DFT results

1. low-density amorphous structure of InGaZnO4 at 5.53 grams per cubic centimetre, O atom (bonded to 1 In, 2 Ga and 1 Zn at 1.83 to 2.24 Å), quenched structure 2, no defects: HSE06 on r2SCAN geometries (remark: such values missed their lab check; a learned potential made the glass) C_Q(¹⁷O) -3.25 MHz